First-principles data

CuPt2Cr in P4/mmm was studied in BEEF-vdW, where its magnetization M equals 0.00 μ_B/atom.

Al5CoNi4 in P4/mmm (on the lattice of Ni4AgAl5) was studied in HSE06 hybrid DFT, where its DOS within ~0.2 eV of EF equals 0.249 states/eV per atom.

Within r2SCAN+D3(BJ), Al2GaP3 in Cc (+2% uniaxial strain along [100]) is found to have a theoretical Eg of 1.80 eV.

ZrSeTe in P63mc was studied in rev-vdW-DF2, where its volume per atom equals 28.3 A^3/atom.